Task: estimate the r²SCAN result for La on Hf's site next to interstitial H in monoclinic HfO2 in P21/c (charge 0, C1 symmetry, atom: the defect's H, with 1 O, 1 Hf and 1 La as neighbours).
Answer: on-site force constant (stiffest axis, with all other atoms held) 43.0 eV/Å², on-site force constant (middle axis, with all other atoms held) 3.09 eV/Å², on-site force constant (softest axis, with all other atoms held) 1.61 eV/Å² and harmonic zero-point energy with H less that with D 88 meV

Task: estimate the r2SCAN+rVV10//rev-vdW-DF2 result for the surface reaction cyclo[CCCH₂CH₂CCCH₂CH](ads) → cyclo[CCCH₂CH₂CCCHCH](ads) + H(ads) on Ir(100) (remark: not checked against measurements).
Answer: reaction energy (each species adsorbed separately) -0.26 eV

Task: estimate the r2SCAN on HSE06 geometries result for a complex of N substituting for O and F substituting for O in zircon (ZrSiO₄) (charge -1, spin 1/2, about Cs symmetry, nucleus: F with 1 Si at 1.67 Å and 2 Zr at 2.26 to 2.57 Å, part of the defect, 2.26 Å from the atom with the most spin) (remark: this charge is never the stable one).
Answer: net spin on the atom (in its Voronoi cell) 0.035 electrons

Task: estimate the r²SCAN result for an extra Co atom in amorphous Al2SiO5 (charge +3, mean over cells' lowest sites) (remark: a learned potential made the glass; charge or spin leaves the guest in some cells).
Answer: Bader charge of Co 1.52 e and net spin moment 3 μB

Task: estimate the ωB97M-V/SMD//B3LYP-D4 result for the tenth transition state in the aqueous cleavage of the Si-N bond of Si(NH2)3-N(SiH3)2 (a cluster model of silicon nitride) by HF with H3PO4 (3 further explicit waters, etchant at 1 mol/L, its parts already together, associative path; at this point: Si-N breaks).
Answer: Si-N Wiberg bond order (bond to the leaving group) 0.10, intrinsic atomic orbital charge on the central Si 1.84 e and intrinsic atomic orbital charge on the leaving N -1.17 e

Q: What does DD-PBE0 on HSE06 geometries give for Mg on Si's site in 3C-SiC in F-43m (3C polytype, charge -1, spin 1/2, about C3v symmetry, nucleus: Si with 4 C at 1.82 to 1.90 Å, 3.78 Å from the atom with the most spin, mean of 6 alike)?
A: The net spin on the atom (in its Voronoi cell) is -0.001 electrons.

Task: estimate the RPBE on rescaled rev-vdW-DF2 geometries result for Zr-substituted RuAl(110) (one Al replaced in the terminating Al/Ru plane) (remark: the same calculation in rev-vdW-DF2 missed its lab check on pure metals).
Answer: substitution energy (Zr taken from solid Zr, Al returned to solid Al) -0.43 eV and segregation energy (from the like site 4.2 Å deep, negative if this site is favored) -0.40 eV

Task: estimate the r2SCAN+rVV10 result for the reaction O-AlMe(OiPr)* + H2O → O-Al(OH)(OiPr)* + CH4 (co-reactant's ligand exchange; following O-H* + AlMe2(OiPr) → O-AlMe(OiPr)* + CH4; the grafted Al is bonded to one O and one OH of the surface) on amorphous Ta2O5 with 4.7 OH per nm² (1.27 nm² cell) (remark: this method missed its lab check on barriers; one patch of a glass that a learned potential made).
Answer: activation barrier (from the adsorbed state) 0.93 eV, transition-state energy (relative to the separated reactants) 0.18 eV and reverse barrier (from an intermediate) 1.92 eV

Task: estimate the PBEsol on r2SCAN geometries result for Au diffusion by exchange with a vacancy in hexagonal molybdenum monocarbide in P6̄m2, hexagonal (substitutional on the C site, paired with a C vacancy, chemical potentials limited by the elemental phases or spontaneous vacancy formation, competing compounds neglected) (remark: the same calculation in r2SCAN missed its lab check; an upper bound; diffusion in real samples may be far faster).
Answer: activation energy of diffusion with equilibrium vacancies (Mo-rich) 3.84 eV and activation energy of diffusion with equilibrium vacancies (C-rich) 4.30 eV

Task: estimate the PBEsol on rescaled r2SCAN geometries result for one F atom captured by the Si monovacancy in tetragonal tungsten disilicide in I4/mmm, tetragonal (F neighbouring 1 W and 4 Si, vacancy creation included, F from HF precursor giving off H₂, Si removed to its elemental phase) (remark: not checked against measurements; vacancy energies converge slowly with the cell's size in this crystal).
Answer: solution energy (without zero-point energy) 3.66 eV and solution energy (with zero-point energy from r2SCAN) 3.59 eV

Task: estimate the r2SCAN+rVV10 result for the reaction O-H* + (O)2Ta(NtBu)(NEt2)* → (O)3Ta(NtBu)* + HNEt2 (later ligand exchange; following O-H* + Ta(NtBu)(NEt2)3 → O-Ta(NtBu)(NEt2)2* + HNEt2 and then O-H* + O-Ta(NtBu)(NEt2)2* → (O)2Ta(NtBu)(NEt2)* + HNEt2; the grafted Ta is bonded to two O and one OH of the surface) on hydroxylated α-Al₂O₃(0001) with 15.3 bridging OH per nm² (slab area 1.37 nm² per cell).
Answer: highest occupied level of the slab (before the step, relative to vacuum) -4.75 eV, lowest unoccupied level of the slab (before the step, relative to vacuum) -0.76 eV and change in the cell's outward dipole (at the transition state, from the surface before the step) 0.02 e Å

Q: What does PBE0-D3(BJ)//ωB97X-D3(BJ) give for the product complex of the gas-phase ligand exchange Sn(N(CH3)2)4 + Zn(C2H5)2 → Sn(N(CH3)2)3(C2H5) + Zn(N(CH3)2)(C2H5) (multiplicity: singlet) (remark: not checked against measurements)?
A: The enthalpy at 298 K relative to the separated reactants is -105.2 kJ/mol.

Task: estimate the rev-vdW-DF2 result for free-standing 1T-HfS₂ monolayer with an B interstitial inside the layer (remark: the same atoms are lower as another defect; such values missed their lab check).
Answer: transition level above valence band (+2/+1) 0.17 eV, transition level below conduction band (+2/+1) 1.05 eV and transition level relative to the vacuum level (+2/+1) -6.35 eV

Q: What does r2SCAN on HSE06 geometries give for a complex of Y substituting for Ge and N substituting for O in hexagonal germanium dioxide (charge +1, spin 1/2, about C1 symmetry, nucleus: O with 2 Ge at 1.79 to 1.81 Å and 1 Y at 2.81 Å, 2.85 Å from the atom with the most spin) (remark: a lower, rearranged state exists)?
A: The quadrupole coupling eQVzz/h of ¹⁷O is -9.01 MHz and the net spin on the atom (in its Voronoi cell) is 0.002 electrons.

Task: estimate the optB88-vdW//rev-vdW-DF2 result for the reaction WH2Cp2(g) + 4 CH3CH2OH(g) → W(s) + 4 CH3CHO(g) + 5 C2H4(g) (remark: this method missed its lab check, putting depositions too far uphill).
Answer: electronic reaction energy 2.79 eV, reaction free energy with each gas at 1 bar (200 °C) -1.06 eV, reaction free energy with each gas at 1 bar (300 °C) -1.77 eV and reaction free energy with each gas at 1 bar (400 °C) -2.48 eV

Task: estimate the r²SCAN result for an O atom (bonded to 3 In and 1 Zn; 3.19 Å from the defect) at an O vacancy (charge 0; the missing O was bonded to 2 In and 2 Zn; nearest metals In at 1.8 Å, In at 1.9 Å, Zn at 2.0 Å, Zn at 2.6 Å and Ga at 3.7 Å) in amorphous In-Ga-Zn-O (In:Ga:Zn = 5:1:6) (remark: such values missed their lab check; a learned potential made the glass).
Answer: quadrupole coupling C_Q of ¹⁷O -1.42 MHz and field-gradient asymmetry η 0.88

Q: What does HSE06 give for Ta substituting for Al in wurtzite aluminum nitride (charge -1, spin 3/2, about Cs symmetry, nucleus: Al with 4 N at 1.85 to 1.92 Å, 2.93 Å from the atom with the most spin, mean of 2 alike) (remark: sensitive to the k-mesh; the sign means little, as η is near 1)?
A: The quadrupole coupling eQVzz/h of ²⁷Al is 2.04 MHz and the field-gradient asymmetry η is 1.

Q: What does PBEsol ΔSCF on r2SCAN geometries give for a complex of Mg substituting for Zn and Ag substituting for Zn in wurtzite zinc oxide in P6₃mc, hexagonal (charge -1, atom: O with 1 Mg at 1.91 Å, 2 Zn at 1.91 Å and 1 Ag at 2.28 Å, 1.9 Å from the defect) (remark: such values missed their lab check)?
A: The core-level O 1s binding-energy shift (relative to the perfect crystal) is -1.14 eV.

Q: What does r2SCAN on HSE06 geometries give for C on Si's site next to Hf on Si's site in β-Si3N4 in P63/m (charge +1, spin 1/2, about C1 symmetry, nucleus: Si with 4 N at 1.70 to 1.77 Å, 3.28 Å from the atom with the most spin) (remark: the isotropic part lacks core polarization)?
A: The isotropic ²⁹Si hyperfine coupling a is 5.47 MHz and the axial ²⁹Si hyperfine coupling b (A∥ = a + 2b) is -0.71 MHz.

Q: What does PBEsol ΔSCF on r2SCAN+rVV10 geometries give for a surface Co atom (bonded to 9 Co, and to W of the adsorbate; 0.1 Å below the adsorbate-free surface's top heavy atom) beside the adsorbed product of the step WCl5 → WCl4* + Cl* on clean (0001) surface of cobalt (at a coverage of 1.19/nm²) (remark: its lab check passed, but had no case like this; the program warned about the relaxation's electronic state; the product may have lower forms; about the mean of a spin-split line)?
A: The core-level Co 2p3/2 binding-energy shift (relative to the substrate's own line) is 0.30 eV.

Q: What does HSE06 ΔSCF give for an Al atom (bonded to 4 O at 1.73 to 1.85 Å; 1.9 Å from the defect's centre; 0.9 Å into the amorphous Al2O3 from the interface) at an O vacancy (charge +2; 0.1 Å into the amorphous Al2O3 from the interface) in a stack of Al₂O₃ (amorphous) on In₂O₃(001) (bixbyite) (remark: atoms' shifts narrowly missed their lab check; one small model of the interface; includes a wider rearrangement of the stack; the frozen core made Al's shifts 12% off in test molecules)?
A: The core-level Al 2p binding-energy shift (relative to the same atom without the defect) is 0.86 eV.

Task: estimate the HSE06 result for a complex of a vacant N site and Fe substituting for Ga in hexagonal gallium nitride (most stable configuration of each charge state) (remark: not checked against measurements).
Answer: transition level above valence band (0/-1) 2.67 eV, pressure coefficient of the transition level's height above the valence band (0/-1) -18 meV/GPa and pressure coefficient of the transition level's depth below the conduction band (0/-1) 56 meV/GPa

Task: estimate the LAK on r2SCAN geometries result for an O atom (bonded to 3 In and 1 Zn; 2.84 Å from the defect) at interstitial H (charge +1; as a hydroxyl; nearest metals In at 2.6 Å, In at 2.7 Å, In at 2.7 Å, Zn at 2.8 Å and In at 2.9 Å) in amorphous oxide of In and Zn in the atomic ratio 2:1 (remark: such values missed their lab check; a learned potential made the glass; includes a lasting rearrangement of the glass).
Answer: quadrupole coupling C_Q of ¹⁷O 2.38 MHz

Q: What does r²SCAN give for the Cl–vacancy complex in cubic niobium in Im3̄m, cubic (Cl in 5-fold Nb coordination)?
A: The shortest Cl-Nb distance is 2.56 Å and the distance of Cl from the nearest ideal Nb site (a vacated one) is 0.82 Å.